At the r2SCAN, for the best-conducting or the mean polarisation level, Li3MgAu2In2 [P-4m2] shows an energy of the lowest plasmon for the best-conducting or the mean polarisation of 2.47 eV. According to r²SCAN, the zirconium copper antimonide Zr₅CuSb₃ [P6₃/mcm, No. 193] has a density of 7.86 g/cm³, an energy above competing phases of -60 meV/atom, a cohesive energy of 5.22 eV/atom and a states at Fermi level of 0.48 per eV per atom. According to HSE06, the lanthanum silver titanium oxide LaAgTi₂O₆ [Fm3̄m, No. 225] has a theoretical band gap of 2.89 eV. At the vdW-DF-cx level, the silver gold bromide AgAu₃Br₄ [P222, No. 16] shows an energy of formation of -0.07 eV per atom. According to PBEsol, at 300 K with vibrations, TiRh6Ir3 [C2/m] has a volume at 300 K with vibrations by PBEsol of 13.86 Å³ per atom. At the r2SCAN+rVV10 level, Li₂Si₃O₇ [Pbcm, No. 57] shows a lowest optical vibration at Γ of 56 cm⁻¹ and a highest vibration at Γ, with the longitudinal shift of 1268 cm⁻¹. According to r²SCAN, La₂Th intermetallic [R3m, No. 160] has a density of 7.99 g/cm³ and a cohesive energy of 4.55 eV/atom. According to r2SCAN+D4, BrCl [P3₁21, No. 152] has an energy of formation of -0.10 eV per atom. According to a learned potential, at 300 K with vibrations, on a structure that the potential relaxed and DFT didn't, Li₂Mg₅Cu intermetallic [P4/mmm, No. 123] has a volume at 300 K with vibrations by a learned potential of 19.67 Å³ per atom. According to r²SCAN, the platinum aluminum phosphide Pt₅AlP [P4/mmm, No. 123] has a density of 16.40 g/cm³, an energy above competing phases of -31 meV/atom, a cohesive energy of 5.72 eV/atom and a states at Fermi level of 0.12 per eV per atom. According to r2SCAN+D4, LuHS [P6̄m2, No. 187] has a volume of 13.8 Å³ per atom. At the r²SCAN level, Ce₄PdTl₁₂ intermetallic [Im3̄m, No. 229] shows a size of the spin polarisation at Fermi level of 0.0 %. At the r2SCAN, of the electrons alone, at long wavelengths level, CuMgScAsP [P3m1, No. 156] shows a refractive index of 3.910 and a birefringence of 0.028. According to HSE06, the potassium mercury tin fluoride KHgSnF₆ [P1̄, No. 2] has a theoretical least direct gap of 4.00 eV and a theoretical band gap with spin-orbit coupling of 3.97 eV. According to r2SCAN+rVV10, Ba2Si [Pnma] has a mean electron mass of 0.30 electron masses. According to G0W0@r2SCAN, NaCaTi₂SiO₁₀P [C2, No. 5] has a least direct gap by G0W0 from r2SCAN of 5.43 eV and an excess of the least direct gap over the band gap by G0W0 from r2SCAN of 0.06 eV.